rubidium lithium molybdate (Cc) / DFT (r2SCAN) (remark: signs depend on the cell's orientation) / piezoelectric stress coefficient (e31) -0.13 C/m² / piezoelectric stress coefficient (e32) -0.11 C/m² / piezoelectric stress coefficient (e33) 0.24 C/m² / piezoelectric stress coefficient (e35) 0.12 C/m²
C6H15BrN3NaO3 (P31c) / r2SCAN+rVV10 and r2SCAN (remark: signs depend on the cell's orientation) / piezoelectric stress coefficient (e11) 0.00 C/m² / piezoelectric stress coefficient (e15) -0.03 C/m² / piezoelectric stress coefficient (e31) 0.01 C/m² / piezoelectric stress coefficient (e33) 0.00 C/m²